Simulation summary

Q: What does rSCAN give for a (0001) slab of 4H-germanium (H-capped slab of thickness 6.7 Å)?
A: The valence band maximum below the vacuum level is 4.9 eV.

Q: What does HSE06 give for a (112̄0) slab of rhombohedral MgSe₂Zn [R3m] (8.2 Å thick layer)?
A: The valence band maximum below the vacuum level is 6.6 eV.

Task: estimate the HSE06@PBE result for a (101̄0) slab of gallium(III) nitride (5.6 Å thick layer).
Answer: valence band maximum below the vacuum level 6.6 eV
Measurements on GaN (P63mc) find an ionisation energy of 7.5 eV (p-type; sum of electron affinity and band gap).

Task: estimate the LDA result for a two-dimensional crystal of Ga₂SSe (remark: doubtful).
Answer: valence band maximum below the vacuum level 6.3 eV